Calculated properties

Task: estimate the r²SCAN result for tetragonal magnesium iridium oxide MgIr₂O₆ (P4₂/mnm, no. 136).
Answer: density 8.84 g/cm³, energy above competing phases -52 meV/atom, cohesive energy 5.02 eV/atom and states at Fermi level 0.22 per eV per atom

Q: What does r²SCAN give for cubic TiMnBe₄ intermetallic (F4̄3m, no. 216)?
A: The density is 3.90 g/cm³, the energy above competing phases is -43 meV/atom, the cohesive energy is 4.15 eV/atom and the states at Fermi level is 0.25 per eV per atom.

Task: estimate the LDA result for orthorhombic yttrium copper silicide Y₂CuSi (Amm2, no. 38).
Answer: density 5.39 g/cm³, energy above competing phases 25 meV/atom and states at Fermi level 0.89 per eV per atom

Q: What does r²SCAN give for rhombohedral FeCo₆Ga₃ intermetallic (R3m, no. 160)?
A: The density is 8.92 g/cm³, the energy above competing phases is 2 meV/atom, the cohesive energy is 4.33 eV/atom and the states at Fermi level is 0.24 per eV per atom.

Q: What does r²SCAN+U give for orthorhombic zinc nickel manganese oxide ZnNiMnO₄ (Imma, no. 74)?
A: The density is 5.67 g/cm³.

Q: What does LDA give for cubic hafnium tantalum carbide HfTa₃C₄ (Pm3̄m, no. 221)?
A: The density is 14.52 g/cm³, the energy above competing phases is 10 meV/atom and the states at Fermi level is 0.28 per eV per atom.

Q: What does r²SCAN give for cubic ordered Ga₀.₇₅Al₀.₂₅P (P4̄3m, no. 215)?
A: The density is 3.67 g/cm³, the energy above competing phases is 3 meV/atom and the cohesive energy is 3.78 eV/atom.

Task: estimate the r²SCAN result for rhombohedral MgAg₁₂Zn₆ intermetallic (R3̄, no. 148).
Answer: density 9.19 g/cm³, energy above competing phases 20 meV/atom, cohesive energy 2.41 eV/atom and states at Fermi level 0.26 per eV per atom

Task: estimate the r²SCAN result for trigonal NaAsTeO₆ (P3̄1c, no. 163).
Answer: density 4.78 g/cm³, energy above competing phases -60 meV/atom and cohesive energy 3.97 eV/atom

Q: What does r²SCAN give for orthorhombic strontium magnesium cadmium oxide Sr₇Mg₁₆CdO₂₄ (Fmm2, no. 42)?
A: The density is 4.29 g/cm³, the energy above competing phases is 88 meV/atom and the cohesive energy is 5.09 eV/atom.

Q: What does r²SCANh give for trigonal barium manganese tantalum oxide Ba₇MnTa₁₆O₄₈ (P3̄1m, no. 162)?
A: The density is 7.12 g/cm³ and the energy above competing phases is 45 meV/atom.

Q: What does r²SCAN give for monoclinic calcium gold silicide Ca₂AuSi₂ (C2/m, no. 12)?
A: The density is 4.96 g/cm³, the energy above competing phases is 18 meV/atom, the cohesive energy is 4.07 eV/atom and the states at Fermi level is 0.32 per eV per atom.

Task: estimate the r²SCAN result for Y6GaSi2 (Immm).
Answer: density 4.72 g/cm³, energy above competing phases 31 meV/atom, cohesive energy 4.71 eV/atom and states at Fermi level 0.64 per eV per atom

Task: estimate the r²SCAN result for calcite-type FeBO₃.
Answer: density 4.26 g/cm³, energy above competing phases 1 meV/atom and cohesive energy 5.99 eV/atom
Measurements on it find a density of 4.28 g/cm³ (trigonal, 298 K, X-ray density).

Task: estimate the r²SCAN result for trigonal La₉Co₂Sn₃ intermetallic (P3̄m1, no. 164).
Answer: density 6.70 g/cm³, energy above competing phases 28 meV/atom, cohesive energy 4.39 eV/atom and states at Fermi level 0.74 per eV per atom

Q: What does r²SCAN+rVV10 give for orthorhombic barium copper scandium selenide BaCuScSe₃ (Cmcm, no. 63)?
A: The density is 5.63 g/cm³, the energy above competing phases is -57 meV/atom and the cohesive energy is 4.86 eV/atom.

Task: estimate the r²SCAN result for orthorhombic potassium sodium indium phosphide K₂NaInP₂ (Ibam, no. 72).
Answer: density 2.81 g/cm³, energy above competing phases -51 meV/atom and cohesive energy 2.58 eV/atom
As measured, K2NaInP2 (phase not stated) has a density of 2.813 g/cm³ (orthorhombic, X-ray density).

Q: What does r²SCAN give for monoclinic ordered Mn₃Ge₀.₅Si₀.₅ (C2/m, no. 12)?
A: The density is 6.65 g/cm³, the energy above competing phases is 38 meV/atom, the cohesive energy is 3.67 eV/atom and the states at Fermi level is 0.71 per eV per atom.

Task: estimate the r²SCAN result for hexagonal hafnium titanium antimonide Hf₃Ti₂Sb₃ (P6₃/mcm, no. 193).
Answer: density 10.25 g/cm³, energy above competing phases 30 meV/atom, cohesive energy 5.08 eV/atom and states at Fermi level 0.80 per eV per atom

Task: estimate the HSEsol result for dysprosium aluminum garnet (Al₅Dy₃O₁₂).
Answer: density 6.40 g/cm³ and energy above competing phases -1 meV/atom
In the lab, it shows a density of 6.2 g/cm³ (garnet).

Q: What does r²SCAN give for orthorhombic ReAl₂ intermetallic (Fddd, no. 70)?
A: The density is 9.27 g/cm³, the energy above competing phases is 58 meV/atom, the cohesive energy is 5.18 eV/atom and the states at Fermi level is 0.68 per eV per atom.

Q: What does r²SCAN+rVV10 give for tetragonal barium hafnium selenide Ba₃Hf₂Se₇ (I4/mmm, no. 139)?
A: The density is 6.18 g/cm³, the energy above competing phases is 50 meV/atom and the cohesive energy is 5.22 eV/atom.

Task: estimate the r²SCAN+U result for orthorhombic barium ytterbium cobalt oxide BaYb₂CoO₅ (Pnma, no. 62).
Answer: density 8.59 g/cm³ and energy above competing phases -13 meV/atom

Task: estimate the r²SCAN result for tetragonal ordered Sc₄.₅Al₁.₅N (P4/mmm, no. 123).
Answer: density 3.30 g/cm³, energy above competing phases 18 meV/atom, cohesive energy 4.96 eV/atom and states at Fermi level 0.50 per eV per atom